First-principles data

* Na3SrB5O10 in P-1, triclinic: r2SCAN electrons per atom (filled shells, B 2p) 1.1, band centre from the valence band top (filled shells, B 2p) -4.74 eV, electrons per atom (filled shells, O 2p) 5.0, band centre from the valence band top (filled shells, O 2p) -2.65 eV
* BaP2 in C2/m, monoclinic: r²SCAN+rVV10 electrons per atom (filled shells, Ba 5p) 6.0, band centre from the valence band top (filled shells, Ba 5p) -13.33 eV, electrons per atom (filled shells, P 3p) 4.0, band centre from the valence band top (filled shells, P 3p) -2.93 eV
* PdPtGe4 in Pnc2, orthorhombic: r2SCAN electrons per atom (filled shells, Ge 4p) 2.5, band centre from the Fermi level (filled shells, Ge 4p) -3.68 eV
* HfAg2 in I4/mmm, tetragonal: r2SCAN electrons per atom (filled shells, Hf 5d) 3.2, band centre from the Fermi level (filled shells, Hf 5d) -2.60 eV, electrons per atom (filled shells, Ag 4d) 9.7, band centre from the Fermi level (filled shells, Ag 4d) -5.84 eV
* MnSi4P4 in P1, triclinic: r2SCAN electrons per atom (filled shells, Mn 3d) 6.0, band centre from the Fermi level (filled shells, Mn 3d) -1.99 eV, electrons per atom (filled shells, Si 3p) 2.6, electrons per atom (filled shells, P 3p) 3.6, band centre from the Fermi level (filled shells, P 3p) -4.57 eV
* Ti6CuSn2 in P-62m, hexagonal: r2SCAN electrons per atom (filled shells, Ti 3d) 2.9, band centre from the Fermi level (filled shells, Ti 3d) -1.30 eV, electrons per atom (filled shells, Cu 3d) 9.5, band centre from the Fermi level (filled shells, Cu 3d) -4.01 eV, electrons per atom (filled shells, Sn 5s) 1.4, band centre from the Fermi level (filled shells, Sn 5s) -8.03 eV
* yttrium oxycarbonate (Y2O2(CO3)) in Ama2, orthorhombic: r2SCAN electrons per atom (filled shells, Y 4d) 1.2, band centre from the valence band top (filled shells, Y 4d) -2.31 eV, electrons per atom (filled shells, C 2p) 1.4, band centre from the valence band top (filled shells, C 2p) -6.31 eV, electrons per atom (filled shells, O 2p) 4.8, band centre from the valence band top (filled shells, O 2p) -2.38 eV
* Nb2FeCo9 in P4/mmm: r2SCAN electrons per atom (filled shells, Nb 4d) 4.4, band centre from the Fermi level (filled shells, Nb 4d) -3.35 eV, electrons per atom (filled shells, Fe 3d) 6.7, band centre from the Fermi level (filled shells, Fe 3d) -3.04 eV, electrons per atom (filled shells, Co 3d) 7.8, band centre from the Fermi level (filled shells, Co 3d) -2.35 eV
* LaNiCu2Zn in Imm2: r2SCAN electrons per atom (filled shells, La 5d) 2.5, band centre from the Fermi level (filled shells, La 5d) -2.46 eV, electrons per atom (filled shells, La 4f) 0.2, band centre from the Fermi level (filled shells, La 4f) -1.81 eV, electrons per atom (filled shells, Ni 3d) 9.0, band centre from the Fermi level (filled shells, Ni 3d) -1.69 eV
* Na2LiBiI6 in R3, rhombohedral: r²SCAN+rVV10 electrons per atom (filled shells, Bi 6s) 2.0, band centre from the valence band top (filled shells, Bi 6s) -9.87 eV, electrons per atom (filled shells, Bi 6p) 2.3, electrons per atom (filled shells, I 5p) 5.5, band centre from the valence band top (filled shells, I 5p) -1.10 eV
* TaNb2Ge in I-4, tetragonal: r2SCAN electrons per atom (filled shells, Ge 4p) 3.0, band centre from the Fermi level (filled shells, Ge 4p) -3.57 eV
* BaAg2Al in P6_3/mmc, hexagonal: r2SCAN electrons per atom (filled shells, Ba 5p) 6.0, band centre from the Fermi level (filled shells, Ba 5p) -14.15 eV, electrons per atom (filled shells, Ag 4d) 9.8, band centre from the Fermi level (filled shells, Ag 4d) -5.20 eV, electrons per atom (filled shells, Al 3p) 3.0, band centre from the Fermi level (filled shells, Al 3p) -2.08 eV
* RuSiP3O11 in R-3c, rhombohedral: r2SCAN electrons per atom (filled shells, O 2p) 4.8, band centre from the valence band top (filled shells, O 2p) -5.60 eV
* Fe4Al3 in I4/mmm, tetragonal: r2SCAN electrons per atom (filled shells, Fe 3d) 6.8, band centre from the Fermi level (filled shells, Fe 3d) -2.54 eV, electrons per atom (filled shells, Al 3p) 2.4, band centre from the Fermi level (filled shells, Al 3p) -4.02 eV
* SrPdGaSn in R3m: r2SCAN electrons per atom (filled shells, Pd 4d) 9.4, band centre from the Fermi level (filled shells, Pd 4d) -3.27 eV, electrons per atom (filled shells, Ga 4s) 1.3, band centre from the Fermi level (filled shells, Ga 4s) -6.12 eV, electrons per atom (filled shells, Ga 4p) 2.4, band centre from the Fermi level (filled shells, Ga 4p) -2.54 eV
* SrMgSn6 in Amm2, orthorhombic: r2SCAN electrons per atom (filled shells, Sn 5s) 1.6, band centre from the Fermi level (filled shells, Sn 5s) -6.89 eV, electrons per atom (filled shells, Sn 5p) 2.7, band centre from the Fermi level (filled shells, Sn 5p) -2.79 eV